Calculated properties

Crystal; System; Functional; Result
one Sn-for-Al substitution 2.9 Å deep in NiAl(100) with Al termination; -; rev-vdW-DF2; "z(Sn) − z(top atoms of clean surface) -2.80 Å; distance of Sn from the ideal lattice position 0.05 Å; shortest d(Sn–Ni) 2.59 Å; shortest d(Sn–Al) 2.92 Å; QTAIM charge of Sn 0.09 e; maximum host-atom displacement 0.14 Å"
single Sn_N substitutional defect in the first atomic layer of TiN(100); structural relaxation displaces tin from the site; rev-vdW-DF2; "z(Sn) − z(top atoms of clean surface) 1.66 Å; distance of Sn from the ideal lattice position 1.66 Å; shortest d(Sn–Ti) 2.84 Å; shortest d(Sn–N) 3.46 Å; QTAIM charge of Sn -0.84 e; maximum host-atom displacement 0.15 Å"
single Sn-for-Mo substitution 0.1 Å deep in the Mo/Si-terminated (110) slab of tetragonal MoSi2; structural relaxation displaces tin from the site; rev-vdW-DF2; "z(Sn) − z(top atoms of clean surface) 1.73 Å; distance of Sn from the ideal lattice position 2.01 Å; shortest d(Sn–Si) 2.69 Å; QTAIM charge of Sn 0.28 e; maximum host-atom displacement 0.46 Å"
Sn substituting for one Ru atom at a depth of 4.4 Å in Ru(10-11); -; rev-vdW-DF2; "z(Sn) − z(top atoms of clean surface) -4.33 Å; distance of Sn from the ideal lattice position 0.04 Å; shortest d(Sn–Ru) 2.71 Å; QTAIM charge of Sn 0.60 e; maximum host-atom displacement 0.14 Å"